DFT results

Calculations on VTiO4 (C2221) with r2SCAN+U fit to orders, Monte Carlo yield a Curie temperature by the fit to orders of 49 K.
Calculations on manganese difluoride (MnF2) (P-31m) (transition: Curie) with r2SCAN+U fit to orders, Monte Carlo yield a Curie temperature by the fit to orders of 65 K.
Calculations on vanadium dioxide (VO2) (Pca21) (transition: Curie) with r2SCAN+U fit to orders, Monte Carlo yield a Curie temperature by the fit to orders of 246 K.
With r2SCAN+rVV10 fit to orders, Monte Carlo, we obtain for V2Cr3Li3S8 (P-3m1) (transition: Curie) a Curie temperature by the fit to orders of 256 K.
With r2SCAN+U fit to orders, Monte Carlo, we obtain for Fe3CoO6 (Cm) (transition: Curie) a Curie temperature by the fit to orders of 603 K.
Calculations on manganese(III) arsenate (MnAsO4) (C2/c) (transition: Curie) with r2SCAN fit to orders, Monte Carlo yield a Curie temperature by the fit to orders of 23 K.
With r2SCAN+U fit to orders, Monte Carlo, we obtain for VCr2O6 (Pna21) (transition: Curie) a Curie temperature by the fit to orders of 403 K.
Calculations on Mn2NiRaO6 (Cm) (transition: Curie) with r2SCAN+U fit to orders, Monte Carlo yield a Curie temperature by the fit to orders of 43 K.
Calculations on NiMnF6 (R-3) (transition: Curie) with r2SCAN+U fit to orders, Monte Carlo yield a Curie temperature by the fit to orders of 45 K. When NiMnF6 (R-3) is measured, the Curie temperature is 39 K (ordered VF3 type).
With r2SCAN+rVV10 fit to orders, Monte Carlo, we obtain for CrAlSe3 (P-3m1) a Curie temperature by the fit to orders of 300 K.
Calculations on RhFeF6 (R-3) with r2SCAN+U fit to orders, Monte Carlo yield a Curie temperature by the fit to orders of 25 K.
With r2SCAN+U fit to orders, Monte Carlo, we obtain for MnOF (P41212) (transition: Curie) a Curie temperature by the fit to orders of 131 K.